PdMgSi [#194], (10-12) surface; r2SCAN meta-GGA; work function: 4.00 eV
AlCuMg [#74]; r2SCAN meta-GGA; calculated band gap: 0.00 eV
GaV2N [#194], (10-12) surface; r2SCAN+rVV10; surface energy: 2.10 J/m2
Sn2Mg4N [#141]; r2SCAN meta-GGA; magnetic moment: 0.00 μB/atom
Bi3SbTe6 [#11], (10-2) surface; r2SCAN+D4; surface energy: 0.17 J/m2
Zn15Rh2La2 [#166], (01-12) surface; r2SCAN meta-GGA; surface energy: 1.17 J/m2
PtPbSe [#198]; r2SCAN meta-GGA; bulk modulus: 102 GPa
CuMg2Li2 [#166], (01-12) surface; DFT-LDA; work function: 3.13 eV
Sr4Ti3O10 [I4/mmm]; r2SCAN, without spin-orbit coupling, at 300 K; density-of-states mass of the electrons: 1.59 mₑ; density-of-states mass of the holes: 4.13 mₑ
Zn2BeO3 [Imm2]; r2SCAN+rVV10; density-of-states mass of the electrons: 0.31 mₑ; density-of-states mass of the holes: 2.32 mₑ; electron mass in the lightest direction: 0.31 mₑ; electron mass in the heaviest direction: 0.32 mₑ; distance from the electrons' edge to the other spin's: 0.00 eV; holes' least distance to the next band, among the states near their edge: 0.11 eV
Ni6Sc12Ge [#204]; r2SCAN meta-GGA; share of the equilibrium shape on {100}: 11.8 %
Na5TlF8 [I-4]; r2SCAN+rVV10; formation energy: -2.73 eV/atom